DFT results

ScGaCu₂O₄ (space group P3̄m1) (+5.4% shear strain between [11-20] and [0001]) was studied in TASK, where its calculated band gap equals 1.84 eV.
Within DFT (r2SCAN), elpasolite FeNaK₂F₆ is found to have a calculated band gap of 2.85 eV.